Task: estimate the rVV10 result for triclinic C10H14FeN4O12 (P-1) (under 4 GPa pressure).
Answer: lowest Γ-point phonon frequency excluding acoustic modes (imaginary reported as negative) 67.09 1/cm